First-principles data

According to rev-vdW-DF2, the reaction NiCp(NO)* → Ni(cyclo[CCHCHCHCH])(NO)* + H* on Ni(111) (remark: this method missed its lab check) has a forward activation barrier from the adsorbed reactant of 0.76 eV and an E_TS relative to the gas-phase reactant of -1.41 eV.
According to HISS, carbon substituting for oxygen together with added fluorine near the amorphous Al2O3/amorphous InGaZnO4 interface (within non-crystalline InGaZnO4, 6.3 Å from interface no. 2) (remark: one site in one model; includes a wider rearrangement of the stack; an unsure charge correction; not checked against measurements) has an energy change on passivation, atoms exchanged with F2 molecules, Fermi level at midgap of amorphous InGaZnO4 (negative if exothermic) of -4.85 eV and a reaction energy of passivation by HF with release of 1/2 H2, Fermi level at midgap of amorphous InGaZnO4 (negative = exothermic) of -1.81 eV.
According to r2SCAN+rVV10, a C atom (in C2H5O2; bonded to 3 H and C) of reacted acetic acid (turned into C2H5O2 (with H from the slab, on Si)) on H-capped Si(111) with H bonded 1:1 to the top-layer Si atoms (at a coverage of 0.87/nm²) (remark: other products may be lower) has a C-H bond distance of 1.09 angstrom, a C–C bond length of 1.51 angstrom and a height relative to the topmost heavy atom of the surface before adsorption of 4.0 angstrom.
At the scalar-relativistic CCSD(T) level, the Ni + Y system (two neutral atoms in free space) (head-on impact, CM-frame energies, lowest electronic state obtained) (remark: not checked against measurements) shows an internuclear separation at closest approach for E = 1 eV of 1.649 angstrom, an internuclear separation at closest approach for E = 3 eV of 1.573 angstrom, an internuclear separation at closest approach for E = 10 eV of 1.425 angstrom, an internuclear separation at closest approach for E = 300 eV of 0.799 angstrom, an internuclear separation at closest approach for E = 1000 eV of 0.597 angstrom and an internuclear separation at closest approach for E = 3000 eV of 0.4158 angstrom.